Computed values

According to PET-OMat-S (machine-learned potential), FeCo3Ni2 (P2/m) has a formation energy of 0.00 eV per atom. According to PBEsol, orthorhombic Ga<sub>2</sub>AlAg<sub>3</sub>Au<sub>3</sub>Y<sub>3</sub> (Imm2, No. 44) has a volume of 19.1 Å³ per atom. At the G0W0+BSE level, ZnPbF6 (R-3) shows a binding energy of the lowest direct exciton of 1.005 eV and a refractive index at 589 nm with excitons of 1.585. According to PET-OMAD-S (machine-learned potential), orthorhombic AgHf (Pmma, No. 51) (remark: without LO-TO splitting) has a highest zone-center phonon of 160 cm⁻¹. At the r²SCAN level, Pt4I3Br5 (P1) shows a volume of 31.4 Å³ per atom. According to HISS, Nb<sub>2</sub>CSb MAX phase has a density of states within about 0.2 eV of the Fermi level of 0.358 states/eV per atom. At the PBEsol level, hexagonal AlNi<sub>2</sub>Nb (P6<sub>3</sub>/mmc, No. 194) (remark: without LO-TO splitting) shows a highest zone-center phonon of 389 cm⁻¹. According to B1WC, Be4Se3S (Amm2) has an energy of mixing from BeS and BeSe in the P42/mnm structure of 10.22 meV/atom. At the CAM-B3LYP level, ZnCd2O3 (Cmc21) shows a calculated band gap of 4.32 eV. According to PET-OMat-S (machine-learned potential), Ga4NAs2Bi (I-42m) has a formation energy of -0.14 eV per atom. According to PBEsol, monoclinic CdZn<sub>2</sub>BeSeTe<sub>3</sub> (Pm, No. 6) (at 8 GPa) has a lowest optical phonon at the zone centre (negative if imaginary) of 14.02 cm⁻¹. According to PBEsol, cubic MnFr<sub>2</sub>Cl<sub>6</sub> (Fm-3m, No. 225) has a shear modulus (Hill average) of 5.72 GPa, a Young's modulus (Hill average) of 14.68 GPa, an elastic constant C11 of 17.35 GPa, an elastic constant C12 of 8.16 GPa, an elastic constant C44 of 6.63 GPa and a largest spin moment on one atom of 2.777 μB. At the HSE06 level, ScZrN2 (C2/m) shows a density of states within about 0.4 eV of the Fermi level of 0.183 states/eV per atom. According to HSEsol, TiSiC2 (R3m) (at 6 GPa) has a calculated smallest direct gap of 2.217 eV. According to HISS, monoclinic AlGa<sub>3</sub>PN<sub>3</sub> (Pm, No. 6) (+0.8% uniaxial strain along [100]) has a calculated band gap of 1.33 eV. According to r²SCAN, cubic PbZrBa<sub>2</sub>O<sub>6</sub> (Fm-3m, No. 225) has a lattice constant a of 8.483 Å, a density of 7.281 g/cm³, a mean distance to the nearest neighbour of 2.274 Å, a shortest distance from Ba to its first shell of neighbours of 2.999 Å and a longest distance from Ba to its first shell of neighbours of 2.999 Å. At the optPBE-vdW level, orthorhombic RhNiMnSc (Pmmm, No. 47) shows a volume of 14.8 Å³ per atom. At the MGGAC level, orthorhombic WSi<sub>5</sub>C<sub>6</sub> (C222, No. 21) shows a calculated band gap of 0.00 eV. According to r2SCAN+D3(BJ)-ATM, Na2YBiO4 (P2/m) (at 2.5 GPa) has a calculated smallest direct gap of 2.874 eV. According to HSE06, NiAs-type BaO (P63/mmc) has a lowest optical phonon at the zone centre (negative if imaginary) of 76.99 cm⁻¹. At the r2SCAN0 level, monoclinic ZrSrP<sub>2</sub>O<sub>8</sub> (C2/m, No. 12) shows a calculated band gap of 7.08 eV. At the HISS+SOC level, tetragonal ZnTaMg (P4/nmm, No. 129) shows a density of states within about 0.2 eV of the Fermi level of 0.324 states/eV per atom. According to PBEsol, NaInRuH6 (P312, trigonal) has a static dielectric constant of 14.3. According to r²SCAN, tetragonal Al<sub>2</sub>GaAs<sub>3</sub> (I-4m2, No. 119) (-2.4% biaxial strain in the (110) plane) has a lattice constant a of 4.012 Å, a lattice constant c of 16.59 Å, a density of 4.339 g/cm³, a mean distance to the nearest neighbour of 2.434 Å, a shortest distance from Ga to its first shell of neighbours of 2.439 Å and a longest distance from Ga to its first shell of neighbours of 2.439 Å. According to r²SCAN, monoclinic Sn<sub>2</sub>Sc<sub>6</sub>SiTe<sub>3</sub> (C2/m, No. 12) (at 2 GPa) (remark: without LO-TO splitting) has a highest zone-center phonon of 306 cm⁻¹. At the MACE-MPA-0 (machine-learned potential) level, tetragonal Mo<sub>7</sub>Ta (P4/mmm, No. 123) (remark: without LO-TO splitting) shows a highest zone-center phonon of 241 cm⁻¹. According to r2SCAN-L, CsCl-type MnNi (+1.5% uniaxial strain along [111]) has a calculated band gap of 0.00 eV. Measurements on unstrained MnNi (L1_0, P4/mmm) find a band gap of 0 eV (a metal, no gap). According to HSE06, tetragonal SnNiPd (P4/nmm, No. 129) has a volume of 15.8 Å³ per atom. According to MACE-MPA-0 (machine-learned potential), GaAlB2N4 (R3m) (at 20 GPa) has a volume of 7.8 Å³ per atom. At the HSE06 level, tetragonal MoCs<sub>2</sub>OBr<sub>5</sub> (I4mm, No. 107) shows a lowest optical phonon at the zone centre (negative if imaginary) of 11.56 cm⁻¹. According to PBEsol, MgCdIn4O8 (F-43m) has a mean electronic relative permittivity of 4.514, a mean lattice thermal conductivity at 300 K of 13.11 W/(m K), a mean lattice thermal conductivity at 300 K with a single isotope of each element of 13.20 W/(m K), a long-wavelength refractive index (mean over directions) of 2.124 and a birefringence (extraordinary less ordinary index) of 0.000. At the r2SCAN+D3(BJ)-ATM level, SrBaSe2O8 (P-3m1, trigonal) shows an electron effective mass of 0.53 electron masses.